PtMoO4 [P2/c] by DFT-PBEsol → cell volume per atom 10.9 Å³ per atom
cubic CuGaC4N4 [P-43m] by LAK → effective mass of electrons 2.25 m_e
rhombohedral Ga2Al2B3As7 [R3m], ε_biax = +1.5% in the (0001) plane by DFT-HSE06 → unit-cell edge length a 3.789 Å, c 64.81 Å, ρ_calc 4.637 g/cm³, average nearest-neighbour interatomic distance 2.238 Å, shortest center-to-vertex distance in the As coordination polyhedron 2.062 Å, largest As–ligand distance in the first coordination shell 2.465 Å
tetragonal Nb5Mo3 [P4/mmm], at 10 gigapascals by DFT-r2SCAN (remark: doubtful: the k-mesh, or the interpolation on it, may be too coarse) → N(E) within ~0.2 eV of EF 0.732 states/eV per atom
tetragonal NdCuCoP2 [I-4m2] by DFT-PBEsol → ΔEf -0.89 eV/atom
Ru2Hf2C3 [C2/m] by PET-OMat-S (machine-learned potential) → minimum optical phonon frequency ω_min at the Γ point (imaginary modes negative) 126.7 cm^-1
orthorhombic BAl3P4 [Amm2] by DFT-r2SCAN → harmonic mean of the directional hole effective masses 0.340 m_e
D03 triiron silicide, moments aligned ferromagnetically by DFT-PBEsol → net spin moment 1.21 μ_B/atom; vs observed: Fe3Si (D0_3, Fm-3m): saturation moment per atom 1.27 μB (6.5 K, bulk, prepared at 800 C)
monoclinic ordered ZrPtTe1.5Se2.5 [Pm] by rev-vdW-DF2 → N(E) within ~0.4 eV of EF 0.258 states/eV per atom
orthorhombic Mn2FeCo [Amm2] by BEEF-vdW → N(E) within ~0.2 eV of EF 1.335 states/eV per atom
trigonal Nb3Co2NiSi3 [P3m1] by DFT-r2SCAN → unit-cell edge length a 3.854 Å, c 10.55 Å, ρ_calc 6.603 g/cm³, average nearest-neighbour interatomic distance 2.399 Å, shortest center-to-vertex distance in the Co coordination polyhedron 2.364 Å, largest Co–ligand distance in the first coordination shell 2.914 Å
tetragonal LuZrBi [P4/nmm] by PBEsol+U → cell volume per atom 24.9 Å³ per atom